Simulation summary

When a Si atom (bonded to 2 O at 1.66 Å, 1 C at 1.89 Å and 1 Si at 2.50 Å; 1.4 Å from the defect's centre; 1.2 Å into the amorphous SiO2 from the interface at the C face (000-1) of 4H-SiC) at an O vacancy (charge 0; 1.7 Å into the amorphous SiO2 from the interface at the C face (000-1) of 4H-SiC) in a stack of SiO2 on the polar faces of 4H-SiC (model 3) is calculated with HSE06 ΔSCF (remark: atoms' shifts narrowly missed their lab check; one small model of the interface; the frozen core made Si's shifts 12% too large in test molecules; includes this model's interface dipole), the core-level Si 2p binding-energy shift (relative to the mean line inside the 4H-SiC without the defect) is 1.30 eV.
When a Si atom (bonded to 1 H at 1.48 Å and 3 Si at 2.33 to 2.34 Å; bonded to the added H; 1.9 Å into the Si from the interface) at P on Si's site with added H (charge 0; 3.2 Å into the Si from the interface) in a stack of Si(001) with an overlayer of SiO2 is calculated with r2SCAN ΔSCF on HSE06 geometries (remark: atoms' shifts narrowly missed their lab check; one small model of the interface; the frozen core made Si's shifts 12% too large in test molecules), the core-level Si 2p binding-energy shift (relative to the mean line inside the Si without the defect) is -0.17 eV.
We ran PBEsol ΔSCF on HSE06 geometries on a Si atom (bonded to 1 O at 1.61 Å, 1 Cl at 2.06 Å and 2 Ge at 2.36 Å; bonded to the added Cl; 0.4 Å into the Si0.75Ge0.25 from the Si0.75Ge0.25/SiO2 interface at the channel's lower face) at a Si dangling bond (backed by two Ge and one O) with added Cl (charge 0; 0.5 Å into the amorphous SiO2 from the Si0.75Ge0.25/SiO2 interface at the channel's lower face) in a stack of Si0.75Ge0.25(001) channel strained to Si with HfO2/SiO2 as gate dielectric (remark: atoms' shifts narrowly missed their lab check; one small model of the interface; the alloy is an ordered stand-in; the frozen core made Si's shifts 12% too large in test molecules) and found that its core-level Si 2p binding-energy shift (relative to the mean line inside the Si0.75Ge0.25 without the defect) is 1.58 eV, its initial-state part of the Si 2p shift (relative to the mean line inside the Si0.75Ge0.25 without the defect) is 1.06 eV and its final-state (screening) part of the Si 2p shift (relative to the mean line inside the Si0.75Ge0.25 without the defect) is 0.52 eV.
We ran PBEsol ΔSCF on HSE06 geometries on a Si atom (bonded to 4 N at 1.64 to 1.84 Å; 1.6 Å from the defect's centre; 3.9 Å into the amorphous Si3N4 from the interface) at an N dangling bond (backed by two Si) (charge -1; 4.4 Å into the amorphous Si3N4 from the interface) in a stack of Si3N4 capped with SiO2 (remark: atoms' shifts narrowly missed their lab check; one small model of the interface; the frozen core made Si's shifts 12% too large in test molecules) and found that its core-level Si 2p binding-energy shift (relative to the mean line inside the amorphous Si3N4 without the defect) is -0.91 eV, its initial-state part of the Si 2p shift (relative to the mean line inside the amorphous Si3N4 without the defect) is -0.94 eV and its final-state (screening) part of the Si 2p shift (relative to the mean line inside the amorphous Si3N4 without the defect) is 0.03 eV.
When F on C's site next to Ti on Si's site in 4H-SiC (P63mc) (4H polytype, charge -1, on the C site with 4 Si at 1.89 Å and the Si site with 4 C at 1.89 to 1.90 Å, atom: Si with 1 F at 1.60 Å and 3 C at 1.83 to 1.84 Å, 1.6 Å from the defect) is calculated with HSE06 ΔSCF on r2SCAN geometries (remark: such values missed their lab check; the frozen core may make Si's shifts 10 to 20% too large), the core-level Si 2p binding-energy shift (relative to the same site in the perfect crystal) is 0.52 eV and the core-level Si 2p binding-energy shift (relative to the mean over Si's sites in the perfect crystal) is 0.50 eV.
We ran PBEsol ΔSCF on HSE06 geometries on a Si atom (bonded to 3 Si at 2.34 to 2.40 Å and 1 Al at 2.38 Å; bonded to the added Al; 1.7 Å into the Si from the Si/SiO2 interface at the channel's upper face) at a Si dangling bond (backed by two Si and one O) with Al in place of the Si (charge 0; 0.7 Å into the Si from the Si/SiO2 interface at the channel's upper face) in a stack of (001) silicon with HfO2 over an interlayer of SiO2 (remark: atoms' shifts narrowly missed their lab check; one small model of the interface; the frozen core made Si's shifts 12% too large in test molecules) and found that its core-level Si 2p binding-energy shift (relative to the same atom without the defect) is -0.23 eV, its initial-state part of the Si 2p shift (relative to the same atom without the defect) is -0.18 eV and its final-state (screening) part of the Si 2p shift (relative to the same atom without the defect) is -0.05 eV.
When a Si atom (bonded to 1 H at 1.66 Å, 3 Si at 2.32 to 2.33 Å and 1 Ge at 2.57 Å; bonded to the added H; 8.0 Å into the Si0.75Ge0.25 from the other interface) at interstitial H (charge -1; 8.9 Å into the Si0.75Ge0.25 from the interface) in a stack of SiO2/Si0.75Ge0.25(001) strained to Si is calculated with r2SCAN ΔSCF on HSE06 geometries (remark: atoms' shifts narrowly missed their lab check; one small model of the interface; the alloy is an ordered stand-in; the frozen core made Si's shifts 12% too large in test molecules), the core-level Si 2p binding-energy shift (relative to the mean line inside the Si0.75Ge0.25 without the defect) is -0.47 eV.
When a Si atom (bonded to 4 O at 1.59 to 1.81 Å; 3.5 Å from the defect's centre; 1.8 Å into the amorphous SiO2 from the interface) at an O vacancy with added 2 H (charge +4; 0.5 Å into the amorphous SiO2 from the interface) in a stack of amorphous SiO2 with a monoclinic HfO2(001) overlayer is calculated with PBEsol ΔSCF on HSE06 geometries (remark: atoms' shifts narrowly missed their lab check; one small model of the interface; atoms move off their sites; the passivant doesn't stay bonded at the defect; the frozen core made Si's shifts 12% too large in test molecules), the core-level Si 2p binding-energy shift (relative to the mean line inside the amorphous SiO2 without the defect) is 1.49 eV, the initial-state part of the Si 2p shift (relative to the mean line inside the amorphous SiO2 without the defect) is 2.02 eV and the final-state (screening) part of the Si 2p shift (relative to the mean line inside the amorphous SiO2 without the defect) is -0.53 eV.